Calculated properties

wurtzite AlN in P63mc, Nb on Al's site; r2SCAN meta-GGA; shortest Nb–N separation, defect charge +1 1.97 angstrom; off-centre displacement of the Nb atom at charge +1 0.16 angstrom; shortest Nb–N separation, defect charge 0 2.07 angstrom; off-centre displacement of the Nb atom at charge 0 0.27 angstrom; shortest Nb–N separation, defect charge -1 2.09 angstrom; off-centre displacement of the Nb atom at charge -1 0.24 angstrom
α-silicon nitride, Nb substitutional on Si (Nb_Si), Wyckoff 6c, CN = 4 (N), d_avg = 1.74 Å; DD-RSH-CAM; shortest Nb–N separation, defect charge +1 1.90 angstrom; off-centre displacement of the Nb atom at charge +1 0.10 angstrom; shortest Nb–N separation, defect charge 0 1.93 angstrom; off-centre displacement of the Nb atom at charge 0 0.17 angstrom; shortest Nb–N separation, defect charge -1 1.98 angstrom; off-centre displacement of the Nb atom at charge -1 0.27 angstrom